Computed values

Task: estimate the PBEsol result for the (001) surface of TaAlB (Cmcm) (7.7 Å film).
Answer: work function 4.18 eV

Q: What does PBEsol give for intermetallic Ca2MgCu4 (101) (I4/mcm, No. 140) (film 15.0 angstroms in thickness)?
A: The work function is 3.46 eV.

Task: estimate the r²SCAN result for the (001) surface of chromium zirconium sulfide (Cr2ZrS4) (C2/m, No. 12) (film 16.2 angstroms in thickness).
Answer: work function 4.45 eV

Task: estimate the SG4 result for intermetallic Y2ScCu3 (101) (P4/mmm, No. 123) (film 12.7 angstroms in thickness).
Answer: work function 3.26 eV